Computed values

formula; space group; system; functional; result
orthorhombic GaLa₄OSn; #63; -; DFT-r2SCAN; product of resistivity and electron mean free path along the least favourable axis 38.6 ×10⁻¹⁶ Ω m²
FePt2Sn4; R-3m; 119Sn Mössbauer spectrum; DFT-r2SCAN; average Mössbauer isomer shift (IS) referenced to CaSnO₃ or SnO₂ 1.91 mm/s